Compound & Space group & Case & Theory & Result \\
\hline
pyrochlore La2Hf2O7 & Fd-3m & - & a learned potential, on slabs that it relaxed and DFT didn't & weighted surface energy ⟨γ⟩ from the Wulff construction (slabs optimised with an ML potential, not with DFT) 1.58 J/m^2; Wulff area fraction of the main facet family from slabs relaxed with a machine-learning potential but not with DFT 98 %; flatness of the Wulff construction from slabs optimized with a machine-learned interatomic potential and not with DFT 1; elongation of the Wulff polyhedron based on surface slabs relaxed by a machine-learned force field instead of DFT 1; sphericity of the equilibrium crystal shape from slabs relaxed with a machine-learning potential rather than DFT 0.93 \\
SrIr₂O₆ & P3̄1m & - & DFT (r2SCAN) & density 7.46 g/cm3; decomposition energy ΔEd (compound minus competing phases) 13 meV atom⁻¹; cohesion energy 5.08 eV atom⁻¹ \\
CsAlTaSi₂N₅ & Cm & - & DFT (r2SCAN) & V/N 21.6 Å³/atom \\
C15 CaPt₂ & - & - & DFT (r2SCAN) & density 12.76 g/cm3; decomposition energy ΔEd (compound minus competing phases) -99 meV atom⁻¹; cohesion energy 5.51 eV atom⁻¹; density of states at the Fermi energy 0.68 per eV per atom \\
TiW4C5 & P63/mmc & (10-10) surface & DFT (r2SCAN) & γ_surf 3.51 J/m^2 \\
Cs₂SrF₄ & Pbam & - & DFT (r2SCAN) & ΔHf -3.41 eV atom⁻¹ \\
Be3Al4O9 & P-1 & (121) surface & DFT (r2SCAN) & VBM depth below vacuum 6.32 eV \\
CaAg₂Te₂ & P3̄m1 & Vac_Ca[0] center, Ca-rich & r2SCAN+rVV10 & energy of formation 4.39 eV \\
Ag₄Mg₁₄InSbTe₂₀ & I4̄ & Vac_Ag[0] center & r2SCAN+rVV10 & net magnetic moment of the vacancy supercell relative to the pristine supercell 0.00 μB \\
Ti₅Nb₃B₈C₄ & R3̄m & - & DFT (r2SCAN) & net spin moment 0.00 μ_B/atom \\
CsZn₄Ga₅Te₃Se₃S₆ & P1 & - & hybrid DFT (HSE06) & calculated minimum direct band gap 3.00 eV; calculated SOC-corrected band gap 2.85 eV \\
ZrCu₂Zn₃ & P6/mmm & (112̄0) surface plane & DFT (r2SCAN) & γ_surf 1.54 J/m^2 \\
InAsSe₃ & R3̄ & - & r2SCAN+rVV10 & net spin moment 0.00 μ_B/atom \\
W2N3 & P63/mcm & - & DFT (r2SCAN) & ΔHf -0.57 eV atom⁻¹ \\
MgIn2GeN4 & I-42m & - & DFT (r2SCAN) & density 5.84 g/cm3; decomposition energy ΔEd (compound minus competing phases) 40 meV atom⁻¹; cohesion energy 4.07 eV atom⁻¹ \\
Be₂Al₃As₃Te₂ & Imm2 & (100) surface plane & RPBE & non-dissociative NH₃ adsorption energy with the RPBE functional -1.15 eV \\
YTeBr & Pnma & - & r2SCAN+rVV10 & V/N 31.3 Å³/atom \\
Sr₂Ta₂O₇ & Fd3̄m & - & DFT (r2SCAN) & bulk modulus 168 GPa \\
Tl₂Ag₂HfTe₄ & P4₂/mcm & compare: mixture & DFT (LDA) & LDA equilibrium volume 29.89 Å³/atom; formation energy in the local density approximation -0.317 eV atom⁻¹ \\
Sc3O4F & Cc & - & DFT (r2SCAN) & V/N 12.3 Å³/atom \\
PbHfO3 & Pbam & - & DFT (r2SCAN) & density 10.24 g/cm3; cohesion energy 6.31 eV atom⁻¹ \\
La₁₆CuNi₇O₃₂ & P1̄ & - & r2SCAN+U & shear modulus 69 GPa; E 178 GPa \\
Mn₇As₈ & Fm3̄m & - & DFT (r2SCAN) & shear modulus 34 GPa; E 87 GPa \\
BaHfSe3 & Pnma & - & DFT (r2SCAN) & r2SCAN high-frequency relative permittivity 8.51 \\